Calculated properties

Q: What does PBEsol on HSE06 geometries give for a Tc-for-Al substitution in alpha-Al2O3 (R-3c) (charge +3, spin 1/2, about C1 symmetry, nucleus: Al with 6 O at 1.79 to 2.11 Å, 2.91 Å from the atom with the most spin)?
A: The e²qQ/h of ²⁷Al is -3.88 MHz and the Voronoi atomic spin population ρ is 0.007 electrons.